When Mg4Pd3Au in R-3m is calculated with optB88-vdW, the computed VBM–CBM gap is 0.0 eV.
We ran HSE12 on Cs2KSnOF5 in I4mm (-0.8% uniaxial strain along [110]) and found that its computed VBM–CBM gap is 5.2 eV.
When Sn3PbTe4 in Pm-3m is calculated with M08-HX, the computed VBM–CBM gap is 2.7 eV.
When ZrTi3Si3Ge in Pm (+5.4% shear strain between [100] and [010]) is calculated with HSEsol, the computed VBM–CBM gap is 0.0 eV.
We ran rev-vdW-DF2 on Ti2Zr2CN3 in R-3m and found that its computed VBM–CBM gap is 0.0 eV.
When SrMnSO6 in P312 is calculated with ωB97X, the computed VBM–CBM gap is 8.8 eV.
When BaGa6 in Cmcm is calculated with DFT-PBEsol, the computed VBM–CBM gap is 0.0 eV.
When Sr2Zn4GeSi3 in P-4m2 (+2% biaxial strain in the (001) plane) is calculated with DFT-HSE06, the computed VBM–CBM gap is 0.0 eV.
We ran vdW-DF-cx on Cr6InP in Pm-3 and found that its computed VBM–CBM gap is 0.0 eV.
When InSnBi in Pnma is calculated with DFT-HSE06, the computed VBM–CBM gap is 0.0 eV.
When Heusler Co2FeSi is calculated with PBEsol+DMFT, the computed VBM–CBM gap is 0.0 eV.
When Pt6Mn5Cu in C2/m is calculated with DFT-HSE06 (remark: not the ground state), the computed VBM–CBM gap is 0.0 eV.
When Ru2IrO6 in P-3m1 is calculated with rMS-RPBEl, the computed VBM–CBM gap is 0.0 eV.
We ran r2SCAN+rVV10 on InBNSb in P3m1 and found that its computed VBM–CBM gap is 0.0 eV.
We ran DFT-PBEsol on NiAu2 in Cmcm (remark: doubtful: it relaxed to a cell whose proportions differ from the given one's by over 8%) and found that its computed VBM–CBM gap is 0.0 eV.
We ran HSE06+D3 on C11H24Cl6In2Te2 in P-1 and found that its computed VBM–CBM gap is 4.6 eV.
When ScIr2Ga in Fm-3m is calculated with DFT-HSE06, the computed VBM–CBM gap is 0.0 eV.
When Cu2ZnCdGa2S6 in P1 (+2.4% biaxial strain in the (001) plane) is calculated with BLYP+U, the computed VBM–CBM gap is 0.7 eV.
We ran DFT-PBEsol on Zr2Co2Ni in Immm (+1.6% biaxial strain in the (001) plane) and found that its computed VBM–CBM gap is 0.0 eV.
When Ta2NbN3 in P-6 (-0.75% biaxial strain in the (0001) plane) is calculated with LAK, the computed VBM–CBM gap is 0.0 eV.
When Nd2S2Te in I4/mmm is calculated with DFT-PBEsol, the computed VBM–CBM gap is 0.0 eV.
We ran DFT-r2SCAN on an atomically thin sheet of Sb4SSeTe4 (-2% uniaxial strain along a shortest lattice vector) and found that its computed VBM–CBM gap is 1.0 eV.
When Sn5Pb4Si3 in P3m1 (at 1 GPa) is calculated with DFT-HSE06, the computed VBM–CBM gap is 0.0 eV.
When Al5PSb4 in I-4 (at 3 GPa) is calculated with CAM-B3LYP, the computed VBM–CBM gap is 4.3 eV.
We ran BEEF-vdW on ZnBi2O6 in C2 and found that its computed VBM–CBM gap is 0.0 eV. Experiment gives ZnBi2O6 (P42/mnm) a band gap of 1.8 eV (approximate, n-type conductor).
We ran DFT-HSE06 on Rb2Sc2Bi2S in I4/mmm (on the lattice of Cs2Sc2Bi2S) and found that its computed VBM–CBM gap is 0.0 eV.
When C10H4N2S2 in P21/c (+3% biaxial strain in the (010) plane, other dimensions held) is calculated with HSE06+D3(BJ), the computed VBM–CBM gap is 2.8 eV.
We ran DFT-HSE06 on CoPdS2 in P-6m2 and found that its computed VBM–CBM gap is 0.0 eV.
When V4Nb2MoWTe16 in Amm2 is calculated with DFT-HSE06, the computed VBM–CBM gap is 0.0 eV.
When SrSbAsO6 in P312 (+1.5% shear strain between [1-100] and [0001]) is calculated with DD-RSH-CAM, the computed VBM–CBM gap is 6.9 eV.
When TaSi4C5 in P3m1 is calculated with DFT-r2SCAN, the computed VBM–CBM gap is 0.0 eV.
When ferroelectric LiTaO3 is calculated with DFT-HSE06, the computed VBM–CBM gap is 5.3 eV. In the lab, LiTaO3 (R3c) shows a band gap of 4.7 eV.